According to r2SCAN molecular dynamics, one impact of a neutral 25 eV Ar atom on amorphous HfO2 with 6.7 OH per nm² (incident along the normal, on a line that passes 1.81 Å from H 0.8 Å below the top and 1.95 Å from O 1.2 Å below the top, slab at 0 K) (remark: the total energy wasn't well conserved; one trajectory, not a mean; a learned potential made the glass) has a greatest recoil energy of any of the slab's O atoms of 3.47 eV, a greatest recoil energy of any of the slab's Hf atoms of 2.49 eV and a greatest recoil energy of any of the slab's H atoms of 0.21 eV.